DFT results

[PBEsol] Hg2Mg2SeTe3 (space group P3m1): volume = 32.6 Å³/atom
[r2SCAN] Ir2HgGa (space group Pm-3m): volume = 15.6 Å³/atom
[PET-MAD-S 1.6+D3(BJ) (machine-learned potential)] GaAl3BAs5 (space group R3m), R3m chemical order, 7% hetero-pairs: volume = 20.7 Å³/atom
[PBEsol] Ca2Al2SiGeO8F2 (space group C2): volume = 11.1 Å³/atom
[BEEF-vdW] Ga7As6Sb (space group R3m): volume = 25.0 Å³/atom
[AM05] RuCoPt2Al6 (space group P3m1): volume = 15.1 Å³/atom
[r2SCAN] Zr3IrCoNiAl3 (space group P-62c): volume = 16.3 Å³/atom
[r2SCAN] Fe9Mo3Co2 (space group Amm2) (remark: doubtful): volume = 12.4 Å³/atom
[HSE06] YGaO3 (space group Pm-3m): volume = 10.9 Å³/atom
[PBEsol] MnCu2NiTe4 (space group P-42m): volume = 23.0 Å³/atom
[optPBE-vdW] Ti2CoSb (space group P21/m): volume = 17.3 Å³/atom
[HSE06] Nb3Mo5 (space group Imm2): volume = 16.2 Å³/atom
[r2SCAN] Hf2GaC (space group R3m), P = 6 GPa: volume = 15.7 Å³/atom
[r2SCAN] SrAg2S2 (space group I41/amd): volume = 23.9 Å³/atom
[LDA] SnY4S7 (space group P-3m1), at 1 GPa: volume = 23.2 Å³/atom
[PET-OMat-S (machine-learned potential)] CaZrSiGeO7 (space group P1), ε_biax = -1.6% in the (001) plane: volume = 13.1 Å³/atom